Formula & Space group & Case & Functional & Remark & Result \\
\hline
CuAuLa$_2$ & Pmn2$_1$ & (110) slab, 7.9-Å-thick slab & PBEsol & - & WF 3.02 eV \\
Co$_3$Mn & P$\bar{6}$m2 & (11$\bar{2}$0) slab, 3.7-Å-thick slab & PBEsol & - & DOS within ~0.2 eV of E$_F$ 1.125 states/eV per atom; spin polarisation of the electronic states near the Fermi level -44.70 % \\
BaCu6As2 & P4/mmm & Ge substituting for As, 1 in 8 & vdW-DF2 & - & DOS within ~0.4 eV of E$_F$ 0.300 states/eV per atom \\
Pd$_2$Ca$_3$As$_4$ & C2/m & neutral Ca-on-Pd antisite, supercell size: 36 atoms, reference: pure elements & rev-vdW-DF2 & doubtful: it includes the strain energy of another functional's geometry & formation enthalpy 0.32 eV \\